{"formula": "SnSi3", "sg": "P-4m2", "xc": "r²SCAN", "remark": "doubtful", "lattice thermal conductivity along the c axis at 300 K [W/(m K)]": 48.36}
{"formula": "PbGeSi3", "sg": "R3m", "xc": "HSE", "volume [Å³/atom]": 24.1}
{"formula": "GaHf2Sb3", "sg": "P-4m2", "case": "P = 3 GPa", "xc": "HISS", "density of states within about 0.2 eV of the Fermi level [states/eV per atom]": 0.261}
{"formula": "Al3NiCoRu", "sg": "P4mm", "case": "-2% isotropic strain within the (110) plane", "xc": "r²SCAN", "remark": "without LO-TO splitting", "highest zone-center phonon [cm-1]": 433}
{"formula": "Fe2CoIr6", "sg": "P-31m", "case": "+1.5% biaxial strain in the (0001) plane", "xc": "PBEsol+SOC", "density of states within about 0.2 eV of the Fermi level [states/eV per atom]": 1.040, "largest spin moment on one atom [μB]": 2.504, "largest orbital moment on one atom, in size [μB]": 0.102}
{"formula": "NiPd2Ta", "sg": "P4/mmm", "case": "-3.6% isotropic strain within the (001) plane", "xc": "vdW-DF2", "magnetic moment [μB/atom]": 0.14}
{"formula": "Li10N3Br", "sg": "P-6m2", "case": "+2% isotropic strain within the (0001) plane", "xc": "GGA-PBEsol", "remark": "without LO-TO splitting", "highest zone-center phonon [cm-1]": 717}
{"formula": "ZnAu4Sc", "sg": "P-1", "xc": "optPBE-vdW", "theoretical band gap [eV]": 0.00}